| Crystal | System | Method | Remark | Reaction energy (from the separated reactants to the product) [eV] |
|---|---|---|---|---|
| bare silicon (001) wafer surface, 2×1 reconstructed | reaction Ge2H6(g) → GeH3* + GeH3* (dissociative adsorption; the two halves go to facing atoms of two dimer rows) at whichever two nearby dimer atoms give the lowest path (bare Si and bare Si), 2.36 nm² surface cell | HSE06-D3(BJ)//r2SCAN+rVV10 | not checked against measurements; a state with two lone dangling bonds may have a lower, spin-polarized form | -2.37 |